Calculated properties

An In atom (bonded to 6 O at 2.07 to 2.33 Å) in a-InGaZnO (In:Ga:Zn = 3:1:1) (defect-free, melt-quenched sample 5) was studied in HSE06 on r2SCAN geometries (remark: such values missed their lab check, which had only other elements; a learned potential made the glass), where its quadrupole coupling C_Q of ¹¹⁵In equals -279 MHz.

Within HSE06 on r2SCAN geometries, an In atom (with a share of the trapped electrons; neighbours O at 2.16, 2.26, 2.26 and 2.37 Å; H at 2.21 Å; nearest metal In at 2.77 Å; 1.86 Å from the defect) at an O vacancy holding one H (charge -1; as H on metal; the missing O was bonded to 4 In; nearest metals In at 1.9 Å, In at 2.0 Å, In at 2.3 Å, In at 2.9 Å and Zn at 3.7 Å) in indium zinc oxide (amorphous, 5 In per 1 Zn) (remark: such values missed their lab check, which had only other elements; a learned potential made the glass; it may ionize in a larger cell; metals trap two of the electrons, and in HSE06 such forms are almost never as stable as charge +1) is found to have a quadrupole coupling C_Q of ¹¹⁵In of -320 MHz and a field-gradient asymmetry η of 0.30.

An In atom (with a share of the trapped electrons; neighbours O at 2.18, 2.22, 2.24 and 2.26 Å; nearest metal In at 2.94 Å; 1.61 Å from the defect) at an O vacancy (charge 0; the missing O was bonded to 3 In; nearest metals In at 1.6 Å, In at 1.8 Å, In at 2.3 Å, Ga at 3.6 Å and In at 3.8 Å) in indium gallium oxide (amorphous, 3 In per 1 Ga) was studied in r²SCAN (remark: such values missed their lab check, which had only other elements; a learned potential made the glass; the sign means little, as η is near 1), where its quadrupole coupling C_Q of ¹¹⁵In equals -156 MHz and its field-gradient asymmetry η equals 0.95.

Within HSE06 on r2SCAN geometries, an In atom (bonded to 6 O; 3.59 Å from the defect) at an O vacancy holding one H (charge +1; as H on metal; the missing O was bonded to 2 In and 1 Ga; nearest metals Ga at 1.9 Å, In at 2.7 Å, Ga at 3.0 Å, Ga at 3.2 Å and In at 3.2 Å) in amorphous In-Ga oxide (In:Ga = 1:2) (remark: such values missed their lab check, which had only other elements; a learned potential made the glass) is found to have a quadrupole coupling C_Q of ¹¹⁵In of -193 MHz.

An In atom (bonded to 6 O; 3.48 Å from the defect) at interstitial H (charge -1; as a hydroxyl; nearest metals Ga at 2.6 Å, Ga at 2.6 Å, In at 2.6 Å, Ga at 2.6 Å and In at 2.7 Å) in a-InGaZnO (In:Ga:Zn = 3:2:1) was studied in HSE06 on r2SCAN geometries (remark: such values missed their lab check, which had only other elements; a learned potential made the glass; it may ionize in a larger cell; metals trap two of the electrons, and in HSE06 such forms are almost never as stable as charge +1), where its quadrupole coupling C_Q of ¹¹⁵In equals 159 MHz.

An In atom (bonded to 6 O at 2.07 to 2.44 Å) in indium zinc oxide (amorphous, 2 In per 1 Zn) (defect-free, melt-quenched sample 3) was studied in r²SCAN (remark: such values missed their lab check, which had only other elements; a learned potential made the glass), where its quadrupole coupling C_Q of ¹¹⁵In equals -178 MHz and its field-gradient asymmetry η equals 0.60.

Within r²SCAN, an In atom (bonded to 6 O; 2.83 Å from the defect) at interstitial H (charge -1; as a hydroxyl; nearest metals Zn at 2.4 Å, In at 2.5 Å, Zn at 2.7 Å, In at 2.8 Å and In at 3.0 Å) in a-InGaZnO (In:Ga:Zn = 4:1:1) (remark: such values missed their lab check, which had only other elements; a learned potential made the glass; it may ionize in a larger cell; metals trap two of the electrons, and in HSE06 such forms are almost never as stable as charge +1) is found to have a quadrupole coupling C_Q of ¹¹⁵In of 193 MHz and a field-gradient asymmetry η of 0.59.

An In atom (bonded to 6 O; 3.87 Å from the defect) at an O vacancy holding one H (charge +1; as H on metal; the missing O was bonded to 1 In and 2 Ga; nearest metals In at 1.6 Å, Ga at 1.9 Å, Ga at 3.2 Å, In at 3.2 Å and Ga at 3.3 Å) in indium gallium oxide (amorphous, 2 In per 1 Ga) was studied in r²SCAN (remark: such values missed their lab check, which had only other elements; a learned potential made the glass; includes a lasting rearrangement of the glass), where its quadrupole coupling C_Q of ¹¹⁵In equals 360 MHz and its field-gradient asymmetry η equals 0.18.

Within r²SCAN, an In atom (bonded to 5 O at 2.09 to 2.20 Å) in indium gallium oxide (amorphous, 1 In per 1 Ga) (defect-free, melt-quenched sample 6) (remark: such values missed their lab check, which had only other elements; a learned potential made the glass) is found to have a quadrupole coupling C_Q of ¹¹⁵In of 181 MHz and a field-gradient asymmetry η of 0.42.

An In atom (bonded to 5 O; 3.07 Å from the defect) at an O vacancy holding one H (charge +1; as H on metal; the missing O was bonded to 1 In and 3 Zn; nearest metals Zn at 1.7 Å, Zn at 2.0 Å, Zn at 2.3 Å, In at 2.8 Å and In at 3.1 Å) in amorphous In-Zn oxide (In:Zn = 1:2) was studied in HSE06 on r2SCAN geometries (remark: such values missed their lab check, which had only other elements; a learned potential made the glass; includes a lasting rearrangement of the glass; the sign means little, as η is near 1), where its quadrupole coupling C_Q of ¹¹⁵In equals 148 MHz.

An In atom (bonded to 5 O at 2.13 to 2.30 Å) in a-InGaZnO (In:Ga:Zn = 10:1:1) (defect-free, melt-quenched sample 6) was studied in r²SCAN (remark: such values missed their lab check, which had only other elements; a learned potential made the glass), where its quadrupole coupling C_Q of ¹¹⁵In equals 191 MHz and its field-gradient asymmetry η equals 0.58.